First-principles data

With r²SCAN, we obtain for RbPrZnSe3 (Cmcm) an E_form of the lowest-energy stoichiometric antisite pair of 2.00 eV.
Calculations on Ga2Cd5Se8 (I-4m2) with r2SCAN+rVV10 yield an E_form of the lowest-energy stoichiometric antisite pair of 0.18 eV.